Rb2FCl [R-3m], on the lattice of Cs2FCl
functional: HSE06
calculated direct band gap: 5.713 eV